Computed values

We ran DD-PBE0 on HSE06 geometries on In on Ga's site next to Mn on Ga's site in wurtzite GaN in P63mc (charge 0, spin 2, about Cs symmetry, nucleus: Ga with 4 N at 1.94 to 1.95 Å, 3.15 Å from the atom with the most spin, mean of 2 alike) and found that its quadrupole coupling eQVzz/h of ⁶⁹Ga is -2.34 MHz and its net spin on the atom (in its Voronoi cell) is 0.010 electrons. When a S–S defect pair (S_O–S_O) in monoclinic Ga2O3 (charge +1, spin 1/2, on the O site with 3 Ga at a mean 1.91 Å and the O site with 3 Ga at a mean 1.91 Å, about Ci symmetry, nucleus: Ga with 5 O at 1.93 to 2.09 Å and 1 S at 2.36 Å, 2.36 Å from the atom with the most spin, mean of 2 alike) is calculated with DD-PBE0 on HSE06 geometries (remark: this charge is never the stable one), the quadrupole coupling eQVzz/h of ⁶⁹Ga is 6.95 MHz and the net spin on the atom (in its Voronoi cell) is 0.051 electrons.